Computed values

## rhombohedral BiAlO<sub>3</sub>(11-20)/tetragonal Ga<sub>2</sub>AsP(112) [zincblende (110)] interface
r²SCAN+rVV10 with HSE06 band edges results
remark: this method missed its lab check
conduction band offset (BiAlO<sub>3</sub> relative to Ga<sub>2</sub>AsP): -0.56 eV

## P4/nmm LaOF(100) on Pnma Bi2S3(100)
r²SCAN+rVV10 with HSE06 band edges results
conduction band offset (LaOF relative to Bi<sub>2</sub>S<sub>3</sub>): 3.81 eV